Simulation summary

Crystal & Symmetry & System & Theory & Remark & E$_{surf}$ [J/m2] \\
\hline
Ti$_{2}$NbZn & I4/mmm & (100) surface, 3.9-Å-thick slab & DFT-PBEsol & - & 1.95 \\
B2 GdCu & - & (110) surface, 12.2-Å-thick slab & DFT-r2SCAN & - & 1.06 \\
ordered Ta$_{1.5}$Nb$_{0.5}$Mo & P4/mmm & (110) surface, 4.5-Å-thick slab & DFT-PBEsol & - & 2.81 \\
Pt3AuZn4 & P4/mmm & (110) surface, 8.1 Å film & r2SCAN+SOC & doubtful: it includes the strain energy of another functional's geometry & 1.60 \\
scheelite LLF & - & (001) surface, 10.5-Å-thick slab & PET-MAD-S 1.6 (machine-learned potential) & - & 0.80 \\
Ca3PdZn8 & C2/m & (100) surface, 8.7 Å film & DFT-r2SCAN & - & 0.88 \\
MgTaIr$_{2}$ & P4/mmm & (110) surface, 8.5-Å-thick slab & PET-OMAD-S (machine-learned potential) & - & 2.40 \\
AgHg2AlS4 & I-42m & (100) surface, 5.8 Å film & DFT (LDA) & doubtful: it includes the strain energy of another functional's geometry & 0.59 \\
FeCo$_{5}$ & Cmmm & (010) surface, 5.3-Å-thick slab & DFT-r2SCAN & - & 2.59 \\
ordered K$_{0.5}$Na$_{0.5}$CuTe & P$\bar{3}$m1 & (11$\bar{2}$0) surface, 11.0-Å-thick slab & HISS & doubtful: it includes the strain energy of another functional's geometry & 0.41 \\
Mn$_{3}$Co$_{2}$ & C2/c & (001) surface, 11.7-Å-thick slab & optPBE-vdW & doubtful: it includes the strain energy of another functional's geometry & 3.14 \\
ordered Hg$_{0.4}$Zn$_{0.6}$S$_{0.8}$Se$_{0.2}$ & Cm & (010) surface, 5.9-Å-thick slab & DFT-PBEsol & - & 0.39 \\